crystal  space group  case  measured  theory  remark  result
N₇Ti₆Zr  C2/m  -  -  r2SCAN  -  cell parameter a 13.27 Å; b-axis length 3.034 Å; cell length c 7.449 Å; ρ 5.693 g/cm3; average nearest-neighbor distance 2.103 Å; conventional unit cell angle β 112.1 °
1T-platinum disulfide  -  biaxial ε∥ = -1.2%, (0001) plane  unstrained PtS2 (CdI2 type, P-3m1): a = 3.542, c = 5.043 Å (single crystal); unstrained PtS2 (P-3m1): density = 7.66 g/cm³ (298 K)  rev-vdW-DF2  -  cell parameter a 3.544 Å; cell length c 5.014 Å; ρ 7.893 g/cm3; average nearest-neighbor distance 2.395 Å; minimum distance from Pt to its nearest neighbors 2.395 Å; maximum distance from Pt to its first-shell neighbors 2.395 Å
InAlPBi  R3m  -1.5% biaxial strain in the (0001) plane  -  PBEsol  -  cell parameter a 4.257 Å; cell length c 21.27 Å; ρ 5.696 g/cm3; average nearest-neighbor distance 2.494 Å; minimum distance from P to its nearest neighbors 2.359 Å; maximum distance from P to its first-shell neighbors 2.586 Å
LiMnO₇P₂  P2₁  -  -  PBE+U  -  cell parameter a 4.803 Å; b-axis length 8.351 Å; cell length c 7.116 Å; conventional unit cell angle β 108.8 °
Al₂As₂InP  I-4m2  -  -  r2SCAN  -  cell parameter a 4.062 Å; cell length c 17.26 Å; ρ 4.077 g/cm3; average nearest-neighbor distance 2.460 Å; minimum distance from As to its nearest neighbors 2.454 Å; maximum distance from As to its first-shell neighbors 2.604 Å
AgCr₂InO₈  I-4  -  -  PBE  doubtful  cell parameter a 4.960 Å; cell length c 11.63 Å; ρ 5.276 g/cm3; average nearest-neighbor distance 1.789 Å; minimum distance from Ag to its nearest neighbors 2.421 Å; maximum distance from Ag to its first-shell neighbors 2.519 Å
BiMgSSb  P4/nmm  at 3 GPa  -  r2SCAN  -  cell parameter a 4.595 Å; cell length c 9.231 Å; ρ 6.595 g/cm3; average nearest-neighbor distance 2.799 Å; average Mg-site bond length (4 nearest neighbors) 2.922 Å
CaF₆Sr₂  Immm  at 5 GPa  -  PBEsol  -  cell parameter a 3.920 Å; b-axis length 5.554 Å; cell length c 11.72 Å; ρ 4.284 g/cm3; average nearest-neighbor distance 2.353 Å; minimum distance from F to its nearest neighbors 2.322 Å
Al₂RhRu  P4/mmm  -  -  PBEsol  -  cell parameter a 2.971 Å; cell length c 5.951 Å; ρ 8.152 g/cm3; average nearest-neighbor distance 2.565 Å
AuCu₃O₂  R-3m  -  -  PBEsol  doubtful  cell parameter a 5.959 Å; cell length c 8.036 Å; average Au-site bond length (2 nearest neighbors) 2.041 Å
Cd₂SSe  P4/mmm  at 8 GPa  -  LDA  -  cell parameter a 3.764 Å; cell length c 5.333 Å; ρ 7.382 g/cm3; average nearest-neighbor distance 2.662 Å; minimum distance from Cd to its nearest neighbors 2.662 Å; maximum distance from Cd to its first-shell neighbors 2.666 Å
Co₄MnNi₃  P-4m2  uniaxially strained by -2% along [001]  -  PBE  -  cell parameter a 3.582 Å; cell length c 6.909 Å; ρ 8.742 g/cm3; average nearest-neighbor distance 2.470 Å; minimum distance from Mn to its nearest neighbors 2.519 Å; maximum distance from Mn to its first-shell neighbors 2.533 Å
C15 Al₂Ca  -  -  a = 8.04 Å (C15 (Cu2Mg type), diffraction), density = 2.405 g/cm³ (X-ray density)  PBEsol  -  cell parameter a 7.949 Å; ρ 2.487 g/cm3; average nearest-neighbor distance 2.972 Å; minimum distance from Al to its nearest neighbors 2.810 Å; maximum distance from Al to its first-shell neighbors 2.810 Å
C₈GeSi₇  P3m1  -  -  PBE  -  cell parameter a 3.114 Å; cell length c 20.39 Å; ρ 3.543 g/cm3; average nearest-neighbor distance 1.901 Å; minimum distance from C to its nearest neighbors 1.883 Å; maximum distance from C to its first-shell neighbors 2.007 Å
PtAg  P63/mmc  -  -  PBEsol  -  cell parameter a 2.763 Å; cell length c 9.458 Å; ρ 16.09 g/cm3; average nearest-neighbor distance 2.763 Å; closest interatomic contact involving platinum 2.763 Å
BiSbNb2Cl16  C2  -  -  PBE+D3(BJ)  -  cell parameter a 12.45 Å; b-axis length 15.04 Å; cell length c 7.354 Å; ρ 3.136 g/cm3; average nearest-neighbor distance 2.385 Å; conventional unit cell angle β 123.5 °
C₄Co₁₀Nb₅Ta  P4/m  -  -  PBE  -  cell parameter a 9.155 Å; cell length c 2.760 Å
CrPSbTi  P3m1  at 2 GPa  -  PBEsol  -  cell parameter a 3.532 Å; cell length c 6.197 Å; ρ 6.264 g/cm3; average nearest-neighbor distance 2.473 Å; average Cr-site bond length (7 nearest neighbors) 2.530 Å
CdTe₃Zn₂  Cm  Cm ordering, 44% unlike pairs  -  PBE  -  cell parameter a 16.61 Å; b-axis length 4.462 Å; cell length c 10.68 Å; ρ 5.464 g/cm3; average nearest-neighbor distance 2.707 Å; conventional unit cell angle β 105.9 °
CO₄Si  P2  biaxial ε∥ = +3%, (001) plane  -  PBEsol  -  cell parameter a 5.100 Å; b-axis length 4.509 Å; cell length c 7.807 Å; ρ 2.889 g/cm3; average nearest-neighbor distance 1.446 Å; minimum distance from Si to its nearest neighbors 1.609 Å
C₃NNb₄  Pm-3m  -  -  PBEsol  -  cell parameter a 4.431 Å; ρ 8.048 g/cm3; average nearest-neighbor distance 2.216 Å
Pb2SeTe  R-3m  +1% biaxial strain in the (0001) plane  -  PBE  -  cell parameter a 4.555 Å; cell length c 21.87 Å; ρ 7.870 g/cm3; average nearest-neighbor distance 3.168 Å; minimum distance from Se to its nearest neighbors 3.135 Å; maximum distance from Se to its first-shell neighbors 3.135 Å
Al₂AsIn₆N₇  Cm  -  -  PBE  -  cell parameter a 24.35 Å; b-axis length 3.508 Å; cell length c 6.175 Å; ρ 5.960 g/cm3; average nearest-neighbor distance 2.102 Å; conventional unit cell angle β 104.6 °
PbSiCSn  -  sheet  -  PBE  -  cell parameter a 3.128 Å; b-axis length 3.455 Å; average nearest-neighbor distance 2.214 Å; thickness d from the bottommost to the topmost atom 4.780 Å